Simulation summary

- 0.25 ML O(hcp)/Ru(0001)-(2×2), C atom (bonded to H, O and C, and to Ru of the surface) of intact adsorbed butanal, surface coverage 0.99 nm⁻²: r2SCAN+rVV10 C-H bond distance 1.10 angstrom, C-O bond distance 1.40 angstrom, C-C bond distance 1.52 angstrom, length of the C-Ru bond to the substrate 2.14 angstrom, height z (z = 0 at the top heavy atom of the adsorbate-free surface) 0.9 angstrom
- Rh (space group Fm-3m), solute Ni on the (111) surface, unreconstructed, with the B step (close-packed, with a triangular microfacet), on the vicinal (332) surface with terraces 12.3 Å wide, one Ni per 8.0 Å of step, with Ni attached to the step as an adatom: RPBE on rescaled PBEsol geometries magnetic moment on the Ni atom 0.4 Bohr magnetons
- As–Sr pair (neutral atoms, isolated), lowest unrestricted SCF solution located: scalar-relativistic r2SCAN mean-square total spin ⟨S²⟩ at a distance of 0.3 Å 0.75, mean-square total spin ⟨S²⟩ at a distance of 0.35 Å 0.75, mean-square total spin ⟨S²⟩ at a distance of 0.4 Å 1.32, mean-square total spin ⟨S²⟩ at a distance of 0.45 Å 0.75, mean-square total spin ⟨S²⟩ at a distance of 0.5 Å 0.75, mean-square total spin ⟨S²⟩ at a distance of 0.6 Å 3.76
- an O vacancy holding two H in amorphous In-Ga-Zn oxide (In:Ga:Zn = 3:1:1), mean over sites: HSE06 (remark: a learned potential made the glass; not checked against measurements; a larger cell would probably lower r2SCAN's barrier at most sites) lowest energy barrier for two metal-bonded hydrogen atoms to combine into H2 in a single hop (charge state 0) 1.18 eV
- organosilica glass (SiCOH) with Si:CH3 = 3:2 (model composition Si27C18O45H54), one NH3 molecule: r2SCAN+rVV10 (remark: not checked against measurements; the glass is a bond-switching model) solution energy E_sol at the lowest-energy site (gas-phase reference, negative = bound, median over 5 simulation cells) -0.41 eV, median of the minimum-energy-site solution energies of 5 cells (ZPVE included, free gas as reference, negative means bound) -0.35 eV
- bare W(110) surface, reaction [C4H10O3P]H* + Hf(OtBu)4 → [C4H10O3P]Hf(OtBu)3* + tBuOH (Hf(OtBu)4 = tetrakis(tert-butoxo)hafnium) at a full inhibitor layer of butylphosphonic acid (bound by BuPO3H2 → PC4H10O3* + ½ H2; 5.4 per nm²), in-plane cell area 1.48 nm²: optB88-vdW//r2SCAN+rVV10 (remark: not checked against measurements; a lower path may exist; from a constrained structure, not a true saddle) TS energy relative to separated reactants 5.30 eV, barrier height measured from the adsorbed state 6.51 eV
- clean (001) surface of C54-TiSi2, butanal adsorbed, in-plane cell area 1.57 nm²: transition-state theory on r2SCAN+rVV10 (remark: not checked against measurements; the adsorbed molecule has a nearly broken bond; the slab has a lower form) Arrhenius Ea for molecular desorption at 250 °C 2.37 eV, lg(A/s⁻¹) for desorption of the undissociated molecule, T = 250 °C 18.8, log10 of the molecular desorption rate constant in s⁻¹ at 150 °C -9.5, log10 of the molecular desorption rate constant in s⁻¹ at 250 °C -4.0, log10 of the molecular desorption rate constant in s⁻¹ at 350 °C -0.4, log10 of the molecular desorption rate constant in s⁻¹ at 450 °C 2.2
- a-InZnO (In:Zn = 5:1), nearest metal to an H on metal at interstitial H (charge -1): r2SCAN (remark: such values missed their lab check, which had only other elements; a learned potential made the glass; some sites include a lasting rearrangement of the glass; most sites probably have a lower form) mean abs(C_Q) of ¹¹⁵In over 7 sites where the atom is In 162 MHz, smallest ¹¹⁵In NMR quadrupolar coupling magnitude C_Q among 7 sites where the atom in question is indium 80 MHz, highest absolute value of C_Q(¹¹⁵In) across 7 sites occupied by indium 217 MHz, 1σ variation over 7 In sites in the unsigned ¹¹⁵In NMR quadrupolar coupling C_Q 49 MHz, size of the quadrupole coupling C_Q of ¹¹⁵In (mean over the 3 sites where it's bonded to 4 O and 1 H) 154 MHz, size of the quadrupole coupling C_Q of ¹¹⁵In (mean over the 4 sites where it's bonded to 5 O and 1 H) 167 MHz
- antipolar orthorhombic (Pbca) Hf0.5Zr0.5O2 with Ca on 3.12% of the cation sites and compensating vacancies on 1.56% of the O sites, clamped to the polar phase's (001) plane at +2% biaxial strain, in its own lowest orientation, one quasi-random Zr16Hf15CaO63 cell: LDA (remark: not checked against measurements) energy referenced to the polar Pca21 film -27.2 meV per formula unit
- monoclinic HfO2 (space group P21/c), complex of oxygen-site carbon and oxygen-site nitrogen, charge +3, on the O site with 3 Hf at 2.04 to 2.14 Å, atom: C with 1 N at 1.18 Å and 2 Hf at 2.41 to 2.47 Å, part of the defect: PBEsol ΔSCF on r2SCAN geometries (remark: such values missed their lab check) ΔEB(C 1s) relative to C_i (q = +4) -4.75 eV
- RuAl (space group Pm-3m), Rh on Ru's site: r2SCAN (remark: not checked against measurements) defect formation energy relative to the lowest-energy Rh site at the Ru-rich limit where a native defect becomes spontaneous 0.00 eV, defect formation energy relative to the lowest-energy Rh site at the Al-rich limit where a native defect becomes spontaneous 0.00 eV, relative formation energy of Rh (most stable site = 0) at chemical potentials midway between the two limits 0.00 eV
- wz-AlN with a cation-site In concentration of 33.3%, (0001) epitaxial film, biaxial strain of -3%, alloy modelled by one Al32In16N48 SQS, spatially uniform P reversal passing through hexagonal BN-like layers: PBEsol (remark: not checked against measurements) energy barrier to polarisation reversal, ΔEb 658.4 meV per formula unit, ΔE between final and initial polarization states, E_final − E_initial, with dopants kept on their original sites -0.2 meV per formula unit, half the switched polarization along c 139.8 μC cm⁻²
- the gas-phase dissociative ionization e⁻ + FSO3H → HOSFO + O⁺ + 2 e⁻, parent molecule: fluorosulfonic acid: ωB97M-V//ωB97X-D3(BJ) (remark: not checked against measurements) thermodynamic threshold energy at 0 K 18.04 eV
- NiSi (space group Pnma), (111) facet, outer planes as cut: Ni/Si/Si/Ni at depths of 0.0/0.1/0.2/0.3 Å, axes: 5.2 × 3.4 × 5.6 Å: rev-vdW-DF2 (remark: not checked against measurements) surface energy per unit area 2.09 J/m²
- Al (space group Fm-3m), compressive loading in the [100] direction, uniaxial stress state: r2SCAN interatomic distance of the Al-Al neighbours stretched most by the load at 0% strain in compression 2.820 angstrom, interatomic distance of the Al-Al neighbours stretched most by the load at 0.8% strain in compression 2.828 angstrom, interatomic distance of the Al-Al neighbours stretched most by the load at 2% strain in compression 2.839 angstrom, interatomic distance of the Al-Al neighbours stretched most by the load at 4% strain in compression 2.860 angstrom, interatomic distance of the Al-Al neighbours stretched most by the load at 6% strain in compression 2.885 angstrom, interatomic distance of the Al-Al neighbours stretched most by the load at 8% strain in compression 2.914 angstrom
- a-InGaO (In:Ga = 1:1), O atom (neighbours Ga at 1.84 Å (which has 4 O), Ga at 1.84 Å (4 O), In at 2.08 Å (5 O)), non-defective cell, melt-quench realization 4, spectrum broadened by 1 eV, photon energies calibrated using the experimental ZnO peak: r2SCAN with half a core hole (remark: such values missed their lab check; a learned potential made the glass) oxygen K-edge photoabsorption onset (defined by σ reaching 0.25 Mb) 533.15 eV, O K-edge XAS centroid (528–548 eV) 539.13 eV, O K-edge XAS peak position (1st of 2 peaks) 536.1 eV, absorption peak position E_peak at the O K edge (peak 2 of 2) 539.9 eV